Simulation summary

Within RPBE, a single Mg adatom on clean TiN(100) (remark: the same calculation in r2SCAN+rVV10 missed its lab check on metal adatoms; the program warned about an electronic state) is found to have an adsorption energy referenced to the isolated gas-phase atom (negative if bound) of -0.242 eV.

Within PBEsol, Si at the Ir(111)/Ti(0001) coincidence interface (one solute atom per 1.02 nm², matched at 16:13 surface cells, rotated by 13.9°, Ti strained by 2.7% and 2.7%) (remark: the same calculation in r2SCAN missed its lab check; an idealized interface, with no sites tried inside the Ti; the interface's composition is only metastable; a lower structure may exist; the conductor would break within itself first) is found to have a solute-induced change in the work of separation per solute atom in the Rice-Wang model, solute on the Ir side after fracture (negative = embrittling) of -0.64 eV.

Within r2SCAN with HSE06 band edges, lead substituting for aluminum in monoclinic ordered Ga<sub>0.125</sub>Al<sub>0.875</sub>N (space group Cm) (an ordered alloy, on the 2a site with 4 N neighbours at a mean 1.90 Å, in the growth that favours it most, with chemical potentials relative to the elements of 0 eV for Pb and -2.23 eV for Al) (remark: not checked against measurements) is found to have an E<sub>f</sub>(q = +1, E<sub>F</sub> = E<sub>VBM</sub>) of 1.57 eV, an E<sub>f</sub>(q = 0, E<sub>F</sub> = E<sub>VBM</sub>) of 4.89 eV, an E<sub>f</sub>(q = -1, E<sub>F</sub> = E<sub>VBM</sub>) of 8.53 eV, an E<sub>f</sub>(q = -2, E<sub>F</sub> = E<sub>VBM</sub>) of 14.36 eV and a ΔH<sub>f</sub> (E<sub>F</sub> = E<sub>VBM</sub> + E<sub>g</sub>/2) of 4.18 eV.

Within rev-vdW-DF2, Ru(Me-amd)2(CO)2 adsorbed on Al/Ru-terminated RuAl(110) (Me-amd: N,N'-dimethylacetamidinate) (remark: this method missed its lab check; some starts fell apart, so it may be short-lived) is found to have an adsorption energy ΔE<sub>ads</sub> (exothermic negative) of -4.29 eV and an energy of formation from Ru(s), CH<sub>4</sub>(g), NH<sub>3</sub>(g), H<sub>2</sub>O(g) and H<sub>2</sub>(g) of 8.85 eV.

The complex formed by titanium substituting for hafnium and fluorine substituting for oxygen in ordered Hf<sub>0.5</sub>Zr<sub>0.5</sub>O<sub>2</sub> (space group Pc) (polar orthorhombic phase, Hf and Zr in alternate (001) planes, charge +2, spin 1/2, on the O site with 1 Hf and 2 Zr at a mean 2.11 Å, about C1 symmetry, nucleus: O with 1 Ti at 1.88 Å, 1 Zr at 2.28 Å and 1 Hf at 2.53 Å, 2.22 Å from the atom with the most spin) was studied in DD-PBE0 on HSE06 geometries, where its isotropic hyperfine parameter a for ¹⁷O equals -47.4 MHz, its A<sub>dip</sub>(¹⁷O) (A∥ = A<sub>iso</sub> + 2A_dip) equals -63.7 MHz, its ¹⁷O quadrupole coupling constant equals -5.63 MHz and its spin-up minus spin-down electron count in the atom's Voronoi cell equals 0.401 electrons.

Within LAK on r2SCAN geometries, an In atom (bonded to 6 O; 2.25 Å from the defect) at an O vacancy holding one H (charge +1; as H on metal; the missing O was bonded to 4 In; nearest metals In at 1.9 Å, In at 2.2 Å, In at 2.2 Å, In at 2.7 Å and In at 3.4 Å) in amorphous In<sub>2</sub>O<sub>3</sub> (remark: such values missed their lab check, which had only other elements; a learned potential made the glass) is found to have a ¹¹⁵In quadrupolar coupling constant C_Q of 198 MHz.

the reaction Zr(CH3)2Cp2(g) + 2 SiH4(g) → ZrSi2(s) + CpH(g) + 7/2 C2H4(g) + 2 H2(g) was studied in r2SCAN+rVV10//rev-vdW-DF2 (remark: this method missed its lab check, putting depositions too far uphill), where its electronic energy of reaction equals 1.36 eV, its reaction free energy at 200 °C with each gas at 1 bar equals -0.86 eV, its reaction free energy at 300 °C with each gas at 1 bar equals -1.34 eV and its reaction free energy at 400 °C with each gas at 1 bar equals -1.82 eV.

CH<sub>3</sub>CH<sub>2</sub>O on Ru(0001) with 11.8 preadsorbed F atoms per nm² (1.02 nm² cell) was studied in r2SCAN+rVV10//rev-vdW-DF2 (remark: the same calculation in rev-vdW-DF2 missed its lab check on clean surfaces), where its formation energy E<sub>f</sub> with respect to gaseous CH<sub>4</sub>, H<sub>2</sub>O and H<sub>2</sub> equals 1.09 eV and its adsorption energy difference from the bare surface (positive if weaker) equals 0.37 eV.

An O atom (neighbours Ga at 1.86 Å (which has 4 O), In at 2.24 Å (5 O), In at 2.26 Å (7 O), In at 2.32 Å (5 O)) in amorphous 3:2:1 indium-gallium-zinc oxide (defect-free, quenched sample 6, 1 eV broadening, energy scale calibrated to ZnO's measured peak) was studied in LAK with a full core hole on r2SCAN geometries (remark: not checked against measurements; a learned potential made the glass), where its cross section at the 1st of 3 maxima in the O K-edge NEXAFS spectrum equals 1.01 Mb, its X-ray absorption cross-section σ at the 2nd of 3 O K-edge peaks equals 0.65 Mb and its peak absorption cross section σ<sub>peak</sub> at the oxygen K edge (3rd peak out of 3) equals 0.74 Mb.

Within r2SCAN molecular dynamics, the recoil ejection of S from the surface of initially bare monoclinic HfO2(-111), then modified (O replaced by S: 0.8 per nm²) (kick along the outward normal to the S atom, which has 3 S-Hf bonds to the surface and is outermost, 1.31 nm² cell at 0 K) (remark: not checked against measurements) is found to have an est. post-escape outward K.E. of S (recoil energy 8.819 eV) of 0.41 eV and an est. post-escape outward K.E. of S (recoil energy 11.33 eV) of 3.00 eV.

Within HISS + one-dimensional multiphonon theory with HSE06 coupling, a vacancy of O in θ-Al2O3 (space group C2/m) (on the O site with 3 Al neighbours at a mean 1.83 Å, net spin 0 μB at charge +2 and 1 μB at charge +1) (remark: one charge is never the lowest (negative U); one vibration describes it poorly; depends on where the coupling is taken; such values missed their lab check badly, and real capture can be far faster) is found to have a direct nonradiative multiphonon electron capture cross section at T = 300 K, initial charge state +2 of 2.9e-15 cm².

an added argon atom in amorphous MoN (mean over cells) was studied in r2SCAN (remark: not checked against measurements; a saddle's energy may be too low, if the glass itself settled; leaves out a cell with no converged saddle; a learned potential made the glass), where its zero-point correction to the activation energy of permeation (from Ar gas) equals 0.04 eV.

Within HSE06, the complex formed by an interstitial lithium atom and lithium substituting for gallium in wurtzite gallium nitride (in its lowest form at each charge) (remark: not checked against measurements) is found to have a P<sub>min</sub> (q = +1, E<sub>F</sub> at VBM), lowest principal value of the elastic dipole tensor P<sub>ij</sub> (P > 0 for expansion) of 5.8 eV, a middle principal elastic dipole moment at charge +1, Fermi level at VBM (sign convention: positive expands the crystal) of 10.5 eV and a P<sub>1</sub> in the +1 charge state for E<sub>F</sub> = E<sub>v</sub> (elastic dipole principal values ordered P<sub>1</sub> ≥ P<sub>2</sub> ≥ P<sub>3</sub>, positive for dilatation of the crystal) of 11.0 eV.

the Ta(CH<sub>3</sub>)<sub>2</sub>Cl<sub>2</sub>I···HI precursor complex on the gas-phase protolysis pathway to Ta(CH<sub>3</sub>)Cl<sub>2</sub>I<sub>2</sub> + CH<sub>4</sub> (singlet) was studied in ωB97X-D3(BJ), where its molar entropy at 298 K and 1 bar referenced to the isolated reactants equals -115.1 J/(mol K) and its net Hirshfeld charge on the first reactant moiety equals -0.01 e.

the Si₂N dangling-bond center near the Si(001)–Si<sub>3</sub>N<sub>4</sub> interface after H addition (0.6 Å into the Si from interface 1) was studied in HSE06 (remark: one site in one model; a lower structure may be missing; this method missed its lab check), where its E<sub>b</sub> (>0 bound) vs. interstitial H at 4.3 Å in a-Si<sub>3</sub>N<sub>4</sub>, E<sub>F</sub> = E<sub>VBM</sub>(Si) equals 1.21 eV, its H binding energy (positive if bound) relative to interstitial H 4.3 Å into amorphous Si<sub>3</sub>N<sub>4</sub>, Fermi level at mid-gap of Si equals 1.48 eV and its H binding energy, E<sub>F</sub> at the bottom of the Si conduction band, reference interstitial H 4.3 Å into amorphous Si<sub>3</sub>N<sub>4</sub>, positive when bound equals 1.48 eV.

A surface Si atom (bonded to 3 N, and to N of the adsorbate; 1.2 Å below the adsorbate-free surface's top heavy atom) beside reacted Zr(NMe2)4 (split into C6H18FN3Zr (with F from the slab, with no bond to the surface) and C2H6N (on Si)) on (0001)-oriented β-Si<sub>3</sub>N<sub>4</sub> with 6.0 F per nm² and 6.0 NH per nm² (coverage 0.67 per nm²) was studied in r2SCAN ΔSCF on r2SCAN+rVV10 geometries (remark: its lab check passed, but had no case like this; other products may be lower), where its BE(Si 2p3/2) relative to E<sub>vac</sub> of the surface prior to adsorption (single-line experimental calibration) equals 106.70 eV, its XPS chemical shift of Si 2p3/2 from the substrate component equals -0.09 eV, its initial-state contribution to the Si 2p3/2 core-level shift relative to the substrate peak equals -0.26 eV and its core-hole screening contribution to the Si 2p3/2 BE shift relative to the substrate signal equals 0.17 eV.